DFT (PBE) gives the (110) surface of NaGe2N3 (Cmc21) (10.1 Å film) a computed band gap of 1.88 eV.

HSE06@PBE gives Cd4Se2STe (Amm2) a computed band gap of 0.86 eV.

DFT (LDA) gives Si2CO2 (I-4m2) a computed band gap of 2.56 eV.

HSE06@PBE predicts that SnCd2F6 (I4/mmm) has a computed band gap of 2.75 eV.